Task: estimate the LDA result for Li₂SiSeO₆ in R3.
Answer: m_e* 0.93 m₀

Task: estimate the PBEsol result for KO in Cmce (+0.75% uniaxial strain along [100]).
Answer: m_e* 0.98 m₀

Q: What does vdW-DF3-opt1 give for LiSbSe2 in R-3m?
A: The m_e* is 0.18 m₀.

Q: What does HSE12s give for CN in Pnnm (at 8 GPa) (remark: doubtful: the k-points may have missed a band edge, or a crossing of bands)?
A: The m_e* is 1.03 m₀.

Task: estimate the PBEsol result for MgCd₆ZnS₈ in P4̄2m (at a pressure of 4 GPa).
Answer: m_e* 0.15 m₀

Task: estimate the r2SCAN result for Sn₂Mg₂SSe₃ in P3m1 (lattice fixed to that of Pb₂Mg₂SSe₃).
Answer: m_e* 0.46 m₀

Task: estimate the PBEsol result for K4OBr2 in I4/mmm.
Answer: m_e* 0.38 m₀

Q: What does HSE06+D3 give for ZnSe in R3̄m?
A: The m_e* is 0.22 m₀.
In experiments on ZnSe (phase not stated), the electron mass is 0.145 m_e (single crystal, 1.5 K, polaron (cyclotron) mass, isotropic, cyclotron resonance).